Simulation summary

With r2SCAN, we obtain for MgZnO₂ (C2/m) (uniaxially strained by -3% along [010]) a longest distance from Mg to its first shell of neighbours of 2.136 Å and a mean transverse strain of 0.773 %.